Calculated properties

1. AuCuAl2O4 in P-6m2, at 4 GPa: HSE06 lowest ω_opt(Γ) (< 0 if imaginary) 67.76 cm⁻¹
2. monoclinic Zn₄BeSe₂Te₃ in Cm, No. 8: PBEsol+U mean atomic volume 24.1 Å³/atom
3. tetragonal GaLi₂NaI₄ in I4/mmm, No. 139: HSE03 (remark: doubtful: it includes the strain energy of another functional's geometry) formation energy referenced to the I4/mmm phases of Na₃GaI₄ and Li₃GaI₄ 16.67 meV/atom
4. delafossite PdCoO2 in R-3m: SG4 mean atomic volume 10.1 Å³/atom